r²SCAN predicts that Cl solute in Ag at 550 K has a free energy of segregation to grain boundaries of -0.489 eV, a segregation energy at the deepest site of -0.677 eV and a volume added per dissolved atom of 6.50 Å³. r²SCAN gives Ru in Cu at 450 K a free energy of segregation to grain boundaries of -0.175 eV, a segregation energy at the deepest site of -0.251 eV and a volume added per dissolved atom of 3.06 Å³. r²SCAN gives Au solute in Cu at 600 K a free energy of segregation to grain boundaries of -0.319 eV, a segregation energy at the deepest site of -0.631 eV and a volume added per dissolved atom of 7.04 Å³.